Simulation summary

baddeleyite-type hafnium dioxide, carbon at an interstitial site, μ_tot(q = -1) = 1 μB, μ_tot(q = -2) = 0 μB, q = -1 in a metastable atomic configuration by DD-r2SCAN (remark: one charge is never the lowest (negative U); such barriers missed their lab check, and real ones can be far lower) => height of the crossing point above the initial-state minimum in the configuration coordinate diagram, electron capture at q = -1 0.53 eV, Eb (Marcus), electron capture, q = -1 0.47 eV
gas-phase reaction Ca(iPr-amd)2 → Ca(iPr-amd) + iPr-amd, iPr-amd: N,N'-diisopropylacetamidinato by ωB97M(2)//PBE0-D3(BJ) (remark: not checked against measurements) => bond dissociation energy at 298 K (as an enthalpy) 424.8 kJ mol⁻¹
wurtzite Ga0.75Sc0.25N with Lu on 4.17% of the cation sites, stress-free, one quasi-random Ga34Sc12Lu2N48 cell by PBEsol (remark: not checked against measurements) => unit-cell dimension a 3.292 angstrom, c-axis lattice parameter 5.202 angstrom
aqueous reaction Si(OH)F2-OH + HF (Si-O bond cleavage), explicit solvation by 3 further H2O, 1 mol dm⁻³ etchant, by an associative mechanism by PBE0-D3(BJ)/SMD//B3LYP-D4 (remark: this method missed its lab check; the change with temperature is unreliable) => base-10 logarithm of the per-bond Eyring rate in s⁻¹ at 80 °C and an etchant concentration of 1 mol L⁻¹ 6.4
monoclinic (P21/c) HfO2 with Al on 6.25% of the cation sites and Nb on 6.25% of the cation sites, clamped to the polar phase's (001) plane at -2% biaxial strain, in its own lowest orientation, one quasi-random Hf28Al2Nb2O64 cell by r2SCAN+rVV10 => volume/cation 32.92 Å^3, mean in-plane stress (tensile positive) -7.8 GPa
t-phase ZrO2 (P42/nmc) with 6.25% Gd (cation-site basis) and 1.56% compensating O vacancies (O-site basis), Zr30Gd2O63 SQS supercell, one configuration, matched to the polar phase's (001) plane at +1% biaxial strain, own lowest-energy orientation by LDA (remark: not checked against measurements) => ε∞ (mean) 5.45
CCHCHCHCCHCHC* dissociation into CHCHCHC* and CCHCHC* on N-precovered Rh(111) (4.0 N/nm²), cell cross-section 1.01 nm^2 by harmonic transition-state theory on optB88-vdW//rev-vdW-DF2 (remark: the same calculation in rev-vdW-DF2 missed its lab check on clean surfaces' barriers; the layer rearranges into a higher form than its reference, and a lower one may exist) => log10 k_fwd (s⁻¹) at 200 °C -0.6, log10 k_fwd (s⁻¹) at 300 °C 1.9, log10 k_fwd (s⁻¹) at 400 °C 3.6, log10 of the reverse reaction rate per site in s⁻¹ at unit coverages and 300 °C 4.8
threefold-coordinated Ge atom with one dangling bond and three Ge neighbours, near the interface between GeO2 and Ge(001) (model no. 2), 2.3 Å on the germanium side of interface no. 1 by TASK (remark: one site in one model; shallow levels aren't counted) => equilibrium charge state for any Fermi level position in the Ge gap -1 e
isolated neutral Ar–Ag diatomic system, lowest-energy electronic solution found, head-on encounter, energy as ECM by scalar-relativistic LDA (remark: not checked against measurements) => r_min at 1000 eV 0.576 angstrom, r_min at 3000 eV 0.3918 angstrom
w-Al0.83Sc0.17N:In with In at 8.33% of cation sites, zero stress, single Al36Sc8In4N48 SQS, lowest-energy unconstrained switching path found, 48 f.u. reversed by HSE06 on r2SCAN+rVV10 geometries (remark: not checked against measurements) => barrier height for polarization switching 77.6 meV per formula unit
HfZrO4 (Pc), Si on Hf's site next to interstitial O, polar orthorhombic phase, Hf and Zr in alternate (001) planes, charge 0, atom: O with 1 O at 1.44 Å, 1 Si at 1.74 Å and 1 Zr at 2.80 Å, part of the defect by r2SCAN ΔSCF (remark: such values missed their lab check) => O 1s core-level shift with respect to the site-averaged pristine bulk value 1.84 eV, initial-state component of the O 1s XPS chemical shift, referenced to the mean of all oxygen sites in the defect-free crystal 1.37 eV, final-state term of the O 1s CLS (referenced to the mean of all O sites in the defect-free bulk) 0.47 eV
gaseous MnBr(CO), name: bromo(carbonyl)manganese by binary-encounter-Bethe (BEB) theory on Hartree-Fock orbitals with an ωB97M-V threshold (remark: not checked against measurements; Hartree-Fock's electronic state may differ from DFT's) => total electron impact ionisation cross-section at 50 eV 9.23 Å², total electron impact ionisation cross-section at 70 eV 9.71 Å², total electron impact ionisation cross-section at 100 eV 9.49 Å², total electron impact ionisation cross-section at 200 eV 7.73 Å², total electron impact ionisation cross-section at 500 eV 4.71 Å², total electron impact ionisation cross-section at 1000 eV 2.91 Å²